Calculated properties

With r2SCAN, we obtain for a (110)-oriented CoPd2K2S4 surface [Fmmm, No. 69] (slab thickness = 10.5 Å) a maximum spin magnetic moment on a single atom of 1.826 Bohr magnetons.
Calculations on a (100)-oriented NiTiBaAs2 surface [I-4m2, No. 119] (slab thickness = 8.0 Å) with r2SCAN+rVV10 yield a maximum spin magnetic moment on a single atom of 0.733 Bohr magnetons.
With vdW-DF2, we obtain for a (100)-oriented NiCdF4 surface [Cmmm, No. 65] (slab thickness = 10.4 Å) a maximum spin magnetic moment on a single atom of 1.698 Bohr magnetons.
Calculations on substitutional Ge on the Ga site (Ge(Ga)) (site 2 of 4) in Ga8PAs7 [R3, No. 146] (1/16 substitution) with r2SCAN yield a maximum spin magnetic moment on a single atom of 0.099 Bohr magnetons.
With r2SCAN, we obtain for a (11-20)-oriented CoAuO2 surface [R-3m, No. 166] (slab thickness = 12.9 Å) a maximum spin magnetic moment on a single atom of 2.641 Bohr magnetons.
With r2SCAN+rVV10, we obtain for CoNa4O4 [P-1, No. 2] (remark: not the ground state) a maximum spin magnetic moment on a single atom of 3.066 Bohr magnetons.
With HSE03, we obtain for substitutional Mg on the Ag site (Mg(Ag)) in AgKSiF6 [P312, No. 149] (1/6 substitution) (remark: doubtful: the result may have an error that comes from the set-up or the analysis) a maximum spin magnetic moment on a single atom of 0.147 Bohr magnetons.
Calculations on an atomically thin sheet of HoSI [Pmmn, No. 59] (1-layer-thick film) with LDA yield a maximum spin magnetic moment on a single atom of 3.979 Bohr magnetons.